At the r²SCAN+rVV10 level, ScGe$_{3}$Te$_{6}$ in P2$_{1}$/m, No. 11 shows a G-modulus of 14 GPa and an elastic modulus (E) of 36 GPa.

According to r²SCAN+rVV10, In$_{2}$ZnTeS$_{3}$ in P2/m, No. 10 has a G-modulus of 18 GPa and an elastic modulus (E) of 47 GPa.

At the r²SCAN+rVV10 level, Nd$_{2}$Sb (neodymium antimonide) in I4/mmm, No. 139 shows a G-modulus of 36 GPa and an elastic modulus (E) of 90 GPa.

At the r²SCAN level, the Mg-Zr-In compound Mg$_{2}$ZrIn$_{4}$ in I4/mmm, No. 139 shows a G-modulus of 38 GPa and an elastic modulus (E) of 95 GPa.